Within DFT-r2SCAN, a Zn atom (bonded to 4 O; 3.06 Å from the defect) at an O vacancy holding one H (charge +1; as H on metal; the missing O was bonded to 1 Ga and 2 Zn; nearest metals Ga at 1.7 Å, Zn at 1.8 Å, Zn at 2.4 Å, Zn at 3.3 Å and Zn at 3.4 Å) in amorphous InGaZnO4 of low density (5.53 g/cm³) (remark: not checked against measurements; a learned potential made the glass; without the cell's charged background, about 0.2 eV higher per unit of positive charge; with the core hole its sign may differ) is found to have an initial-state Zn 1s core-level binding energy shift relative to the Zn average in the defect-free film of 0.44 eV and an initial-state chemical shift of the Zn 1s XPS binding energy from the same atom's defect-free value of 0.04 eV.

Within DFT-r2SCAN, a Zn atom (bonded to 4 O; 2.47 Å from the defect) at interstitial H (charge -1; as a hydroxyl; nearest metals Zn at 2.3 Å, Zn at 2.4 Å, Zn at 2.5 Å, In at 2.8 Å and Zn at 3.0 Å) in amorphous indium zinc oxide with an atomic In:Zn ratio of 1:2 (remark: not checked against measurements; a learned potential made the glass; metals trap two of the electrons, and in HSE06 such forms are almost never as stable as charge +1; without the cell's charged background, about 0.2 eV higher per unit of positive charge; with the core hole its sign may differ) is found to have an initial-state Zn 1s core-level binding energy shift relative to the Zn average in the defect-free film of 0.45 eV and an initial-state chemical shift of the Zn 1s XPS binding energy from the same atom's defect-free value of -0.18 eV.

Within DFT-r2SCAN, a Zn atom (bonded to 4 O; 3.38 Å from the defect) at an O vacancy (charge +2; the missing O was bonded to 2 Ga and 1 Zn; nearest metals Ga at 1.9 Å, Ga at 2.0 Å, Zn at 2.2 Å, Zn at 3.1 Å and Ga at 3.2 Å) in amorphous gallium zinc oxide with an atomic Ga:Zn ratio of 1:1 (remark: not checked against measurements; a learned potential made the glass; without the cell's charged background, about 0.2 eV higher per unit of positive charge; with the core hole its sign may differ) is found to have an initial-state Zn 1s core-level binding energy shift relative to the Zn average in the defect-free film of -0.05 eV and an initial-state chemical shift of the Zn 1s XPS binding energy from the same atom's defect-free value of 0.27 eV.

Within DFT-r2SCAN, a Zn atom (bonded to 4 O; 2.57 Å from the defect) at an O vacancy holding two H (charge +2; as one H on metal and a hydroxyl; the missing O was bonded to 2 Ga and 1 Zn; nearest metals Ga at 1.8 Å, Ga at 1.9 Å, Zn at 2.3 Å, Zn at 2.7 Å and Zn at 3.6 Å) in amorphous gallium zinc oxide with an atomic Ga:Zn ratio of 1:2 (remark: not checked against measurements; a learned potential made the glass; without the cell's charged background, about 0.2 eV higher per unit of positive charge; with the core hole its sign may differ) is found to have an initial-state Zn 1s core-level binding energy shift relative to the Zn average in the defect-free film of 0.07 eV and an initial-state chemical shift of the Zn 1s XPS binding energy from the same atom's defect-free value of 0.58 eV.

A Zn atom (bonded to 4 O; 3.87 Å from the defect) at interstitial H (charge -1; as H on metal; nearest metals Zn at 1.6 Å, Zn at 1.7 Å, Ga at 2.3 Å, Zn at 2.9 Å and Zn at 3.0 Å) in a-In–Ga–Zn–O with cation ratio In:Ga:Zn = 1:3:6 was studied in DFT-r2SCAN (remark: not checked against measurements; a learned potential made the glass; usually not the lowest form at this charge; without the cell's charged background, about 0.2 eV higher per unit of positive charge; with the core hole its sign may differ), where its initial-state Zn 1s core-level binding energy shift relative to the Zn average in the defect-free film equals 0.13 eV and its initial-state chemical shift of the Zn 1s XPS binding energy from the same atom's defect-free value equals 0.09 eV.

A Zn atom (bonded to 4 O; 3.46 Å from the defect) (the lower in shift of 2 such) at an O vacancy holding one H (charge +1; as H on metal; the missing O was bonded to 2 In and 1 Zn; nearest metals Zn at 1.8 Å, In at 2.1 Å, Zn at 2.7 Å, In at 2.7 Å and Zn at 2.9 Å) in amorphous In-Zn oxide (In:Zn = 1:3) was studied in DFT-r2SCAN (remark: not checked against measurements; a learned potential made the glass; includes a lasting rearrangement of the glass; without the cell's charged background, about 0.2 eV higher per unit of positive charge; with the core hole its sign may differ), where its initial-state Zn 1s core-level binding energy shift relative to the Zn average in the defect-free film equals -0.33 eV and its initial-state chemical shift of the Zn 1s XPS binding energy from the same atom's defect-free value equals -0.08 eV.

Within DFT-r2SCAN, a Zn atom (bonded to 3 O and 1 H; to 4 O without the defect; 2.18 Å from the defect) at an O vacancy holding one H (charge +1; as H on metal; the missing O was bonded to 3 In and 1 Zn; nearest metals In at 2.0 Å, In at 2.2 Å, Zn at 2.3 Å, In at 2.4 Å and Zn at 3.2 Å) in a-In–Ga–Zn–O with cation ratio In:Ga:Zn = 4:1:1 (remark: not checked against measurements; a learned potential made the glass; without the cell's charged background, about 0.2 eV higher per unit of positive charge; with the core hole its sign may differ) is found to have an initial-state Zn 1s core-level binding energy shift relative to the Zn average in the defect-free film of 0.38 eV and an initial-state chemical shift of the Zn 1s XPS binding energy from the same atom's defect-free value of 0.77 eV.

A Zn atom (bonded to 4 O; 3.61 Å from the defect) at interstitial H (charge -1; as H on metal; nearest metals In at 1.8 Å, In at 2.0 Å, In at 3.0 Å, Ga at 3.0 Å and Zn at 3.2 Å) in a-In–Ga–Zn–O with cation ratio In:Ga:Zn = 2:1:2 was studied in DFT-r2SCAN (remark: not checked against measurements; a learned potential made the glass; usually not the lowest form at this charge; without the cell's charged background, about 0.2 eV higher per unit of positive charge; with the core hole its sign may differ), where its initial-state Zn 1s core-level binding energy shift relative to the Zn average in the defect-free film equals -0.41 eV and its initial-state chemical shift of the Zn 1s XPS binding energy from the same atom's defect-free value equals -0.08 eV.